Simulation summary

[HSE06] MgSi5P2 in P-4m2: calculated bandgap = 0.88 eV
[r2SCAN+rVV10] Zn15SiSe6S10 in R3m: calculated bandgap = 1.24 eV
[r2SCAN] MoSi14PN32 in P1: calculated bandgap = 2.26 eV
[HSE06] BaFeO3 (barium iron oxide) in I4/mmm: calculated bandgap = 0.00 eV